Computed values

With DFT (r2SCAN), we obtain for H_N in silicon carbodiimide nitride (Si2CN4) [Aea2, orthorhombic] (substitutional site 8b, coordination number 1 with C ligands, mean bond length at the site 1.21 Å) a closest hydrogen–silicon distance, charge state -3 of 1.47 Å and a H dopant offset from the lattice site at q = -3 of 0.96 Å.